Simulation summary

With LDA, we obtain for a neutral B interstitial in HfTiN2 [P-6m2] (36-atom cell) a density of states within about 0.4 eV of the Fermi level of 0.307 states/eV per atom.
With GGA-PBE, we obtain for VWN2 [Pmm2] a density of states within about 0.4 eV of the Fermi level of 0.445 states/eV per atom.
With GGA-PBEsol, we obtain for dihafnium sulfide (Hf2S) [P63/mmc] a density of states within about 0.4 eV of the Fermi level of 0.429 states/eV per atom.
Calculations on phosphorus-site boron in tungsten phosphide (WP) [P-6m2] (site fraction 1/18) with r²SCAN yield a density of states within about 0.4 eV of the Fermi level of 0.377 states/eV per atom.
With GGA-PBEsol, we obtain for EuGaAl2As [P3m1] (remark: doubtful) a density of states within about 0.4 eV of the Fermi level of 0.767 states/eV per atom and a spin polarisation near the Fermi level of 64.75 %.
Calculations on a neutral tantalum-site vacancy in Ti2TaN3 [P-3m1] (48 atoms/cell) with GGA-PBEsol yield a density of states within about 0.4 eV of the Fermi level of 0.390 states/eV per atom.
With GGA-PBEsol, we obtain for In4NSbAs2 [P1] a density of states within about 0.4 eV of the Fermi level of 0.212 states/eV per atom.
With GGA-PBE, we obtain for A15 Mo3Pt [Pm-3n] a density of states within about 0.4 eV of the Fermi level of 0.982 states/eV per atom.
With GGA-PBE, we obtain for tellurium-site sulfur (5-fold site) in a sheet of lanthanum tritelluride (LaTe3) (site fraction 1/24) a density of states within about 0.4 eV of the Fermi level of 0.253 states/eV per atom.
Calculations on GeSi7 [R3] with LDA yield a density of states within about 0.4 eV of the Fermi level of 0.134 states/eV per atom.
Calculations on tellurium-site phosphorus in indium monotelluride (InTe) [I4/mmm] (doped with 6.25% phosphorus and biaxially strained by +1% in the (001) plane) with GGA-PBE yield a density of states within about 0.4 eV of the Fermi level of 0.401 states/eV per atom.
With WC, we obtain for a neutral germanium-site vacancy in spinel GeFe2O4 (28 atoms/cell) a density of states within about 0.4 eV of the Fermi level of 0.687 states/eV per atom, a spin polarisation near the Fermi level of -37.62 %, a net spin moment of the cell of 31.77 μB and a largest spin moment on one atom of 3.550 μB.
Calculations on InSn [Pm-3m] with GGA-PBEsol (remark: doubtful) yield a density of states within about 0.4 eV of the Fermi level of 0.419 states/eV per atom.
With GGA-PBEsol, we obtain for silicon-site aluminum (site 2 of 4) in Ti3PtSi4 [Pm] (dopant: Al, 6.25%) a density of states within about 0.4 eV of the Fermi level of 0.593 states/eV per atom.
Calculations on Si11PC4 [Imm2] with GFN1-xTB (tight binding) yield a density of states within about 0.4 eV of the Fermi level of 0.189 states/eV per atom.
With WC, we obtain for titanium-site hafnium in Heusler TiNi2In (dopant: Hf, 25%) a density of states within about 0.4 eV of the Fermi level of 0.762 states/eV per atom.